Crystal, Case, Method, Remark, Shortest adsorbate–surface Hf–O distance [Å], Shortest adsorbate–surface N–Ga distance [Å], Largest Δd(Hf-N) on adsorption [Å], Largest Δd(C-N) on adsorption [Å]
"Hf(NMe2)4 adsorbed on GaAs(110), with one OH on each top Ga and one H on each top As", "coverage 0.74 per nm², intact", r2SCAN+rVV10, "the surface is metastable, as it has a lower form; at best metastable, as a reacted form is lower in r2SCAN+rVV10; a bond of the surface opens", 2.15, 1.95, 0.308, 0.030